First-principles data

According to VASP (HSE06, coarse mesh), strained GaIn3PSb3 with ε = −2% has a radiative coefficient B of 0.587 10⁻¹⁰ cm³/s, a log10(direct Auger coefficient C_p) of -26.70 cm⁶/s and a min(E_X, E_L) − E_Γ of 0.0182 eV. According to VASP (HSE06, coarse mesh), AlInAsSb has a radiative coefficient B of 0.631 10⁻¹⁰ cm³/s, a log₁₀ C_n (direct Auger) of -33.23 cm⁶/s and a min(E_X, E_L) − E_Γ of 0.109 eV. According to VASP (mBJ), strained GaIn3As3P with ε = −1.2% has a radiative coefficient B of 0.417 10⁻¹⁰ cm³/s, a log₁₀ C_n (direct Auger) of -30.05 cm⁶/s and a min(E_X, E_L) − E_Γ of 0.427 eV. At the golden rule on k·p from HSE with spin-orbit coupling, exact exchange interpolated by composition level, GaSb shows a radiative coefficient B of 1.79 10⁻¹⁰ cm³/s. According to VASP (HSE06, coarse mesh), Ga2AsSb as modeled has a radiative coefficient B of 0.743 10⁻¹⁰ cm³/s, a log₁₀ C_n (direct Auger) of -30.32 cm⁶/s and a min(E_X, E_L) − E_Γ of 0.142 eV. At the VASP (mBJ) level, strained AlIn3Sb4 with ε = +1% shows a radiative coefficient B of 0.569 10⁻¹⁰ cm³/s, a log10(direct Auger coefficient C_p) of -29.09 cm⁶/s and a min(E_X, E_L) − E_Γ of 0.349 eV. At the golden rule on k·p from HSE with spin-orbit coupling, exact exchange interpolated by composition level, strained InAs with ε = +1.2% shows a radiative coefficient B of 0.394 10⁻¹⁰ cm³/s. According to VASP (HSE06, coarse mesh), strained GaIn3As3Sb with ε = −0.5% has a radiative coefficient B of 0.222 10⁻¹⁰ cm³/s, a log10(direct Auger coefficient C_p) of -26.28 cm⁶/s and a min(E_X, E_L) − E_Γ of 0.536 eV. According to golden rule on k·p from HSE with spin-orbit coupling, exact exchange interpolated by composition, strained InSb with ε = −0.4% has a radiative coefficient B of 0.456 10⁻¹⁰ cm³/s. According to VASP (mBJ), strained GaIn3Sb4 with ε = −0.3% has a radiative coefficient B of 0.180 10⁻¹⁰ cm³/s, a log10(direct Auger coefficient C_p) of -26.26 cm⁶/s and a min(E_X, E_L) − E_Γ of 0.306 eV. At the VASP (mBJ) level, strained GaInSb2 with ε = +0.9% shows a radiative coefficient B of 0.133 10⁻¹⁰ cm³/s, a log10(direct Auger coefficient C_p) of -26.17 cm⁶/s and a min(E_X, E_L) − E_Γ of 0.371 eV. At the VASP (mBJ) level, strained Ga3InSb4 with ε = +1.4% shows a radiative coefficient B of 0.275 10⁻¹⁰ cm³/s, a log10(direct Auger coefficient C_p) of -25.96 cm⁶/s and a min(E_X, E_L) − E_Γ of 0.379 eV.